TiSrLiF6 (space group Cc)
functional: r2SCAN+U
occupation n_3d per Ti atom: 1.9
centroid of the occupied Ti 3d PDOS (E_VBM = 0): -3.69 eV
occupation n_2p per F atom: 5.7
centroid of the occupied F 2p PDOS (E_VBM = 0): -5.71 eV

In2Au7CaSi2 (space group C2/m)
functional: r2SCAN
occupation n_5d per Au atom: 9.7
barycentre of the filled part of the Au 5d band referenced to the Fermi energy: -5.01 eV
occupation n_5s per In atom: 1.5
barycentre of the filled part of the In 5s band referenced to the Fermi energy: -5.18 eV
occupation n_5p per In atom: 2.0
barycentre of the filled part of the In 5p band referenced to the Fermi energy: -3.50 eV

Ag6Y5Ca (space group Cmmm)
functional: r2SCAN
occupation n_4d per Y atom: 2.2
barycentre of the filled part of the Y 4d band referenced to the Fermi energy: -1.84 eV
occupation n_4d per Ag atom: 9.8
barycentre of the filled part of the Ag 4d band referenced to the Fermi energy: -5.18 eV

tetragonal iron(II) chromite
functional: r2SCAN+U
occupation n_3d per Fe atom: 6.2
centroid of the occupied Fe 3d PDOS (E_VBM = 0): -3.60 eV
occupation n_3d per Cr atom: 4.1
centroid of the occupied Cr 3d PDOS (E_VBM = 0): -2.98 eV
occupation n_2p per O atom: 5.1
centroid of the occupied O 2p PDOS (E_VBM = 0): -4.61 eV

AuAsS4 (space group P-1)
functional: r2SCAN+rVV10
occupation n_5d per Au atom: 9.1
centroid of the occupied Au 5d PDOS (E_VBM = 0): -4.60 eV
occupation n_4s per As atom: 1.4
centroid of the occupied As 4s PDOS (E_VBM = 0): -13.11 eV
occupation n_4p per As atom: 2.7
occupation n_3p per S atom: 4.5

CaMn2P4O14 (space group P1)
functional: r2SCAN+U
occupation n_3d per Mn atom: 4.8
centroid of the occupied Mn 3d PDOS (E_VBM = 0): -3.68 eV
occupation n_3p per P atom: 1.1
centroid of the occupied P 3p PDOS (E_VBM = 0): -5.79 eV
occupation n_2p per O atom: 5.1
centroid of the occupied O 2p PDOS (E_VBM = 0): -3.44 eV

Zn10Co2Y (space group Fmmm)
functional: r2SCAN
occupation n_4d per Y atom: 2.9
barycentre of the filled part of the Y 4d band referenced to the Fermi energy: -2.31 eV
occupation n_3d per Co atom: 8.0
barycentre of the filled part of the Co 3d band referenced to the Fermi energy: -2.18 eV
occupation n_3d per Zn atom: 10
barycentre of the filled part of the Zn 3d band referenced to the Fermi energy: -7.61 eV

PtSc2Si2 (space group P4/mbm)
functional: r2SCAN
occupation n_3d per Sc atom: 2.0
barycentre of the filled part of the Sc 3d band referenced to the Fermi energy: -2.04 eV
occupation n_5d per Pt atom: 8.9
barycentre of the filled part of the Pt 5d band referenced to the Fermi energy: -4.42 eV
occupation n_3p per Si atom: 3.1
barycentre of the filled part of the Si 3p band referenced to the Fermi energy: -3.81 eV

tin(II) chloride fluoride (space group Pnma)
functional: r2SCAN+rVV10
occupation n_2p per F atom: 5.6
centroid of the occupied F 2p PDOS (E_VBM = 0): -4.47 eV

Pd3CuSe6 (space group R3)
functional: r2SCAN
occupation n_3d per Cu atom: 9.6
barycentre of the filled part of the Cu 3d band referenced to the Fermi energy: -2.89 eV
occupation n_4d per Pd atom: 8.8
barycentre of the filled part of the Pd 4d band referenced to the Fermi energy: -3.74 eV
occupation n_4p per Se atom: 4.4
barycentre of the filled part of the Se 4p band referenced to the Fermi energy: -3.47 eV

Zn3MnCr8Te16 (space group R3m)
functional: r2SCAN+rVV10
occupation n_5s per Te atom: 1.8
barycentre of the filled part of the Te 5s band referenced to the Fermi energy: -11.64 eV
occupation n_5p per Te atom: 4.6
barycentre of the filled part of the Te 5p band referenced to the Fermi energy: -3.18 eV

In2AgLiI4 (space group P2/m)
functional: r2SCAN+rVV10
occupation n_4d per Ag atom: 9.9
centroid of the occupied Ag 4d PDOS (E_VBM = 0): -3.46 eV
occupation n_5s per In atom: 1.9
centroid of the occupied In 5s PDOS (E_VBM = 0): -3.38 eV
occupation n_5p per In atom: 1.0
occupation n_5p per I atom: 5.4

La6CoAu2 (space group P21/c)
functional: r2SCAN
occupation n_5d per Au atom: 9.5
barycentre of the filled part of the Au 5d band referenced to the Fermi energy: -5.02 eV

PdFeYSi2 (space group I-4m2)
functional: r2SCAN
occupation n_3p per Si atom: 3.1
barycentre of the filled part of the Si 3p band referenced to the Fermi energy: -3.52 eV

KC2O2N5 (space group P-1)
functional: r2SCAN
occupation n_3p per K atom: 6.0
centroid of the occupied K 3p PDOS (E_VBM = 0): -11.89 eV
occupation n_2p per C atom: 2.3
centroid of the occupied C 2p PDOS (E_VBM = 0): -5.98 eV
occupation n_2p per O atom: 4.3
centroid of the occupied O 2p PDOS (E_VBM = 0): -3.83 eV

BeK3F5 (space group I4/mcm)
functional: r2SCAN
occupation n_3p per K atom: 6.0
centroid of the occupied K 3p PDOS (E_VBM = 0): -9.98 eV
occupation n_2p per F atom: 5.7
centroid of the occupied F 2p PDOS (E_VBM = 0): -1.64 eV

BaS3 (space group P-421m)
functional: r2SCAN+rVV10
occupation n_5p per Ba atom: 6.0
centroid of the occupied Ba 5p PDOS (E_VBM = 0): -12.40 eV
occupation n_3p per S atom: 4.6
centroid of the occupied S 3p PDOS (E_VBM = 0): -3.10 eV

CuMgAs (space group P6_3mc)
functional: r2SCAN
occupation n_3d per Cu atom: 9.8
centroid of the occupied Cu 3d PDOS (E_VBM = 0): -3.80 eV
occupation n_4s per As atom: 1.8
centroid of the occupied As 4s PDOS (E_VBM = 0): -12.07 eV
occupation n_4p per As atom: 4.7
centroid of the occupied As 4p PDOS (E_VBM = 0): -4.15 eV

C6H15ClN4O2 (space group P1)
functional: r2SCAN+rVV10
occupation n_2p per N atom: 4.0
centroid of the occupied N 2p PDOS (E_VBM = 0): -5.50 eV
occupation n_3p per Cl atom: 5.7
centroid of the occupied Cl 3p PDOS (E_VBM = 0): -0.52 eV

TaKTeO6 (space group P-31c)
functional: r2SCAN
occupation n_5p per Te atom: 1.2
centroid of the occupied Te 5p PDOS (E_VBM = 0): -4.90 eV
occupation n_2p per O atom: 4.9
centroid of the occupied O 2p PDOS (E_VBM = 0): -1.86 eV

Al3CuLa4 (space group P4/mmm)
functional: r2SCAN
occupation n_5d per La atom: 2.3
barycentre of the filled part of the La 5d band referenced to the Fermi energy: -1.75 eV
occupation n_4f per La atom: 0.2
barycentre of the filled part of the La 4f band referenced to the Fermi energy: -1.06 eV
occupation n_3d per Cu atom: 9.7
barycentre of the filled part of the Cu 3d band referenced to the Fermi energy: -2.87 eV

TiSc3Tl3Se8 (space group R-3m)
functional: r2SCAN+rVV10
occupation n_6s per Tl atom: 1.9
centroid of the occupied Tl 6s PDOS (E_VBM = 0): -5.22 eV
occupation n_6p per Tl atom: 1.0
occupation n_3d per Sc atom: 1.6
occupation n_3d per Ti atom: 2.5
centroid of the occupied Ti 3d PDOS (E_VBM = 0): -3.16 eV

YTlBr4 (space group C2/m)
functional: r2SCAN+rVV10
occupation n_6s per Tl atom: 2.0
centroid of the occupied Tl 6s PDOS (E_VBM = 0): -3.44 eV
occupation n_6p per Tl atom: 0.8
occupation n_4d per Y atom: 1.6
occupation n_4p per Br atom: 5.4
centroid of the occupied Br 4p PDOS (E_VBM = 0): -1.93 eV

PuLi2SbS4 (space group P2/m)
functional: r2SCAN
occupation n_6d per Pu atom: 2.1
occupation n_5f per Pu atom: 5.3
centroid of the occupied Pu 5f PDOS (E_VBM = 0): -0.71 eV
occupation n_5s per Sb atom: 1.9
centroid of the occupied Sb 5s PDOS (E_VBM = 0): -8.20 eV
occupation n_5p per Sb atom: 2.2

BaPbTeO6 (space group P312)
functional: r2SCAN
occupation n_5p per Ba atom: 5.9
centroid of the occupied Ba 5p PDOS (E_VBM = 0): -9.97 eV
occupation n_6s per Pb atom: 0.9
centroid of the occupied Pb 6s PDOS (E_VBM = 0): -6.64 eV
occupation n_6p per Pb atom: 0.9
centroid of the occupied Pb 6p PDOS (E_VBM = 0): -3.16 eV

GaAu4Sc5 (space group P4/mmm)
functional: r2SCAN
occupation n_3d per Sc atom: 1.9
barycentre of the filled part of the Sc 3d band referenced to the Fermi energy: -2.37 eV
occupation n_5d per Au atom: 9.6
barycentre of the filled part of the Au 5d band referenced to the Fermi energy: -5.23 eV
occupation n_4s per Ga atom: 1.3
barycentre of the filled part of the Ga 4s band referenced to the Fermi energy: -6.64 eV

Ga3Pd2Sc3 (space group P-62m)
functional: r2SCAN
occupation n_4p per Ga atom: 2.4
barycentre of the filled part of the Ga 4p band referenced to the Fermi energy: -2.62 eV

In3ZnMg3 (space group Cmmm)
functional: r2SCAN
occupation n_3d per Zn atom: 10
barycentre of the filled part of the Zn 3d band referenced to the Fermi energy: -7.62 eV
occupation n_5s per In atom: 1.5
barycentre of the filled part of the In 5s band referenced to the Fermi energy: -5.41 eV
occupation n_5p per In atom: 2.7
barycentre of the filled part of the In 5p band referenced to the Fermi energy: -2.94 eV

SnAg4Pd (space group C2/m)
functional: r2SCAN
occupation n_5p per Sn atom: 3.1
barycentre of the filled part of the Sn 5p band referenced to the Fermi energy: -3.57 eV

VFeKS3 (space group P2_1/m)
functional: r2SCAN
occupation n_3p per K atom: 6.0
centroid of the occupied K 3p PDOS (E_VBM = 0): -14.32 eV
occupation n_3d per Fe atom: 6.4
centroid of the occupied Fe 3d PDOS (E_VBM = 0): -3.80 eV
occupation n_3d per V atom: 3.7
centroid of the occupied V 3d PDOS (E_VBM = 0): -1.94 eV

FeNb3 (space group Pm-3n)
functional: r2SCAN
occupation n_4d per Nb atom: 4.3
barycentre of the filled part of the Nb 4d band referenced to the Fermi energy: -2.01 eV
occupation n_3d per Fe atom: 6.6
barycentre of the filled part of the Fe 3d band referenced to the Fermi energy: -2.49 eV

Cs2Mg(H2P2O7)2·2H2O (space group P-1)
functional: r2SCAN
occupation n_2p per O atom: 5.1
centroid of the occupied O 2p PDOS (E_VBM = 0): -2.75 eV